Calculated properties

Ag₅NiSn₂ (space group Pmm2, No. 25) (-2% uniaxial strain along [100]) was studied in LDA, where its mean atomic volume equals 16.6 Å³ per atom.
anatase-type zirconium oxide (-1.5% uniaxial strain along [001]) was studied in LDA, where its strain energy per atom equals 1.302 meV/atom and its uniaxial normal stress (compression negative) equals -1.987 GPa.
copper(II) gallate (space group Fd3̄m, No. 227) (on the lattice of MnGa2O4) was studied in PBEsol (remark: doubtful), where its DOS within ~0.4 eV of EF equals 0.493 states/eV per atom.
Within PBEsol, NbO2 (space group P42/mnm) (on the lattice of VO2) is found to have a DOS within ~0.2 eV of EF of 0.482 states/eV per atom.
Within PBEsol, Hf₇NbC₄ (space group R3m, No. 160) is found to have a DOS within ~0.4 eV of EF of 0.435 states/eV per atom.
Sn3Ge3SeS2Te3 (space group Cm) was studied in LDA (remark: doubtful: it includes the strain energy of another functional's geometry), where its enthalpy of formation equals -0.22 eV per atom.
ordered Al₀.₇₅In₀.₂₅N (space group Cm, No. 8) (-0.75% uniaxial strain along [010]) was studied in r2SCAN, where its longest In–neighbour distance in the first coordination sphere equals 2.120 Å and its mean lateral strain ε_lat equals 0.187 %.
PbVO3 (space group P4mm) (+2.25% biaxial strain in the (001) plane) was studied in CHGNet 0.3.0 (machine-learned potential) (remark: doubtful: it relaxed to a cell whose proportions differ from the given one's by over 8%), where its strain energy per atom equals 5.863 meV/atom and its avg. in-plane stress (+ = tension) equals 2.800 GPa.
VWO₅ (space group I4mm, No. 107) was studied in PBEsol, where its total density of states (TDOS) at EF equals 0.323 states/eV per atom and its largest local spin magnetic moment μ_spin equals 0.000 μB.
LaAgO₂ (space group P6₃/mmc, No. 194) was studied in GW (G0W0@PBE), where its calculated lowest direct bandgap equals 4.220 eV.
Within PBE, ordered Mg₀.₅Zn₀.₅O (space group Cm, No. 8) (Cm order with 50% unlike pairs) is found to have a density of 4.115 g/cc, an average nearest-neighbor distance of 1.990 Å, a cell parameter a of 11.91 Å, a unit cell dimension b of 3.302 Å, a cell parameter along the c axis of 7.718 Å and a conventional-cell β of 104.0 °.
A sheet of GeCrTe3 (+2.4% biaxial strain in its plane) was studied in revPBE, where its largest local spin magnetic moment μ_spin equals 3.131 μB.
In3Al2P4Sb (space group Cm) was studied in LDA, where its orientationally averaged effective hole mass (harmonic average) equals 0.316 mₑ.
VTaC₂ (space group P4/mmm, No. 123) was studied in r2SCAN, where its mean atomic volume equals 10.2 Å³ per atom.
CoAgAl2 (space group P4/mmm) (no spin) was studied in PBEsol, where its cell parameter a equals 2.842 Å, its cell parameter along the c axis equals 6.729 Å, its density equals 6.745 g/cc and its average nearest-neighbor distance equals 2.539 Å.
CdHgMg2Se4 (space group Pmm2) (+4.5% shear strain between [010] and [100]) was studied in RPBE, where its strain energy per atom equals 1.745 meV/atom and its τ equals 0.421 GPa.